Computed values

| Crystal | Symmetry | System | Theory | Remark | Result |
|---|---|---|---|---|---|
| zirconium(IV) carbide | #225 | dissolved Ir, chemical-potential range limited by precipitation of the pure elements or by vacancies forming spontaneously, without other compounds as competing phases | PBEsol on r2SCAN geometries | not checked against measurements | equilibrium activation energy of diffusion as an interstitial, from its most stable site (Zr-rich) 5.17 eV; equilibrium activation energy of diffusion as an interstitial, from its most stable site (C-rich) 6.13 eV |
| columbium | #229 | dissolved Li | RPBE on r2SCAN geometries | the same calculation in r2SCAN missed its lab check; this route is in doubt | equilibrium activation energy of diffusion as an interstitial, from its most stable site 2.14 eV |
| ruthenium monosilicide | #221 | dissolved Sb, chemical-potential range limited by precipitation of the pure elements or by vacancies forming spontaneously, without other compounds as competing phases | PBEsol on r2SCAN geometries | not checked against measurements | equilibrium activation energy of diffusion as an interstitial, from its most stable site (Ru-rich) 9.36 eV; equilibrium activation energy of diffusion as an interstitial, from its most stable site (Si-rich) 8.44 eV |
| hafnium diboride | #191 | dissolved Na, chemical-potential range limited by precipitation of the pure elements or by vacancies forming spontaneously, without other compounds as competing phases | RPBE on r2SCAN geometries | not checked against measurements; may not be converged with the cell's size; this route is in doubt | equilibrium activation energy of diffusion as an interstitial, from its most stable site (Hf-rich) 9.41 eV; equilibrium activation energy of diffusion as an interstitial, from its most stable site (B-rich) 12.34 eV |
| zirconium(III) nitride | #225 | dissolved Os, chemical-potential range limited by precipitation of the pure elements or by vacancies forming spontaneously, without other compounds as competing phases | RPBE on r2SCAN geometries | not checked against measurements | equilibrium activation energy of diffusion as an interstitial, from its most stable site (Zr-rich) 5.31 eV; equilibrium activation energy of diffusion as an interstitial, from its most stable site (N-rich) 6.48 eV |
| Nb4N3 | I4/mmm | dissolved Ni, rich limits set by the pure elements or spontaneous vacancies, ignoring other compounds | RPBE on r2SCAN geometries | not checked against measurements; this route is in doubt | equilibrium activation energy of diffusion as an interstitial, from its most stable site (Nb-rich) 3.38 eV; equilibrium activation energy of diffusion as an interstitial, from its most stable site (N-rich) 4.49 eV |
| titanium diboride | #191 | dissolved Mg, chemical-potential range limited by precipitation of the pure elements or by vacancies forming spontaneously, without other compounds as competing phases | RPBE on r2SCAN geometries | not checked against measurements; may not be converged with the cell's size; this route is in doubt | equilibrium activation energy of diffusion as an interstitial, from its most stable site (Ti-rich) 9.14 eV; equilibrium activation energy of diffusion as an interstitial, from its most stable site (B-rich) 12.25 eV |
| niobium subnitride | #162 | dissolved Ge, chemical-potential range limited by precipitation of the pure elements or by vacancies forming spontaneously, without other compounds as competing phases | RPBE on r2SCAN geometries | not checked against measurements; a lower, disordered structure isn't counted; this route is in doubt | equilibrium activation energy of diffusion as an interstitial, from its most stable site (Nb-rich) 3.60 eV; equilibrium activation energy of diffusion as an interstitial, from its most stable site (N-rich) 4.43 eV |
| dipalladium silicide | #189 | dissolved Os, chemical-potential range limited by precipitation of the pure elements or by vacancies forming spontaneously, without other compounds as competing phases | r²SCAN | not checked against measurements; this route is in doubt | equilibrium activation energy of diffusion as an interstitial, from its most stable site (Pd-rich) 2.58 eV; equilibrium activation energy of diffusion as an interstitial, from its most stable site (Si-rich) 3.62 eV |
| IrO2 | P42/mnm | dissolved Sn, rich limits set by the pure elements or spontaneous vacancies, ignoring other compounds | optB86b-vdW on r2SCAN geometries | not checked against measurements | equilibrium activation energy of diffusion as an interstitial, from its most stable site (Ir-rich) 7.20 eV; equilibrium activation energy of diffusion as an interstitial, from its most stable site (O-rich) 10.03 eV |
| trimolybdenum silicide | #223 | dissolved Cr, chemical-potential range limited by precipitation of the pure elements or by vacancies forming spontaneously, without other compounds as competing phases | optB86b-vdW on r2SCAN geometries | not checked against measurements | equilibrium activation energy of diffusion as an interstitial, from its most stable site (Mo-rich) 6.17 eV; equilibrium activation energy of diffusion as an interstitial, from its most stable site (Si-rich) 6.57 eV |
| tungsten hemicarbide | #162 | dissolved Mg, chemical-potential range limited by precipitation of the pure elements or by vacancies forming spontaneously, without other compounds as competing phases | r²SCAN | not checked against measurements | equilibrium activation energy of diffusion as an interstitial, from its most stable site (W-rich) 6.88 eV; equilibrium activation energy of diffusion as an interstitial, from its most stable site (C-rich) 6.92 eV |
| titanium(III) nitride | #225 | dissolved Be, chemical-potential range limited by precipitation of the pure elements or by vacancies forming spontaneously, without other compounds as competing phases | optB86b-vdW on r2SCAN geometries | not checked against measurements | equilibrium activation energy of diffusion as an interstitial, from its most stable site (Ti-rich) 3.93 eV; equilibrium activation energy of diffusion as an interstitial, from its most stable site (N-rich) 6.45 eV |
| zirconium disilicide | #63 | dissolved Re, chemical-potential range limited by precipitation of the pure elements or by vacancies forming spontaneously, without other compounds as competing phases | RPBE on r2SCAN geometries | not checked against measurements | equilibrium activation energy of diffusion as an interstitial, from its most stable site (Zr-rich) 3.51 eV; equilibrium activation energy of diffusion as an interstitial, from its most stable site (Si-rich) 3.51 eV |
| moly disilicide | #139 | dissolved In, chemical-potential range limited by precipitation of the pure elements or by vacancies forming spontaneously, without other compounds as competing phases | PBEsol on r2SCAN geometries | not checked against measurements; may not be converged with the cell's size; a lower, disordered structure isn't counted; this route is in doubt | equilibrium activation energy of diffusion as an interstitial, from its most stable site (Mo-rich) 7.72 eV; equilibrium activation energy of diffusion as an interstitial, from its most stable site (Si-rich) 6.82 eV |
| VN | P-6m2 | dissolved Pd, rich limits set by the pure elements or spontaneous vacancies, ignoring other compounds | PBEsol on r2SCAN geometries | not checked against measurements | equilibrium activation energy of diffusion as an interstitial, from its most stable site (V-rich) 8.91 eV; equilibrium activation energy of diffusion as an interstitial, from its most stable site (N-rich) 11.67 eV |